r2SCAN+rVV10 gives monoclinic Sr2FeNbO6 [C2/m] ([010] axis strained uniaxially by +1.2%) (remark: not the ground state) a magnetic moment of 0.5 μB/atom.